First-principles data

Crystal & Symmetry & Case & Functional & Density of states within about 0.2 eV of the Fermi energy [states/eV per atom] & Spin polarisation of the electronic states near the Fermi level [%] & Highest spin moment of any atom [Bohr magnetons] \\
\hline
SnPd$_{2}$Ti$_{2}$ & R$\bar{3}$m & (10$\bar{1}$1) surface plane, 11.1 Å film & HSE06 & 0.290 & 59.32 & 1.421 \\